Compound & Symmetry & System & Theory & Remark & Result \\
\hline
WMo3S2Se6 & Pm & neutral Se vacancy (site 1 of 6), 24-atom cell & GFN1-xTB (tight binding) & doubtful: it relaxed to a cell whose proportions differ from the given one's by over 8% & calculated widest gap near the Fermi level 0.298 eV; calculated gap between filled and empty levels 0.298 eV \\
tetragonal Ag₂Cu₃(1 0 0) surface & P4/nmm & 11.5 Å slab & DFT (PBEsol) & - & surface energy 1.5 J/m2 \\
orthorhombic Si₆Ti₃V₄Zr₃ & Amm2 & neutral Si vacancy (Vac_Si) (next to 2 Si, 2 Ti, 4 V and 3 Zr), 32-atom host supercell & r2SCAN meta-GGA & doubtful: the average over energy may be far from the value at the Fermi level itself, and can even change the other way & density of states within about 0.4 eV of the Fermi level 0.671 states/eV per atom \\
SnHgS2 & P-3m1 & - & HSE06 hybrid DFT & doubtful: it relaxed to a cell whose proportions differ from the given one's by over 8% & calculated smallest direct gap 1.036 eV \\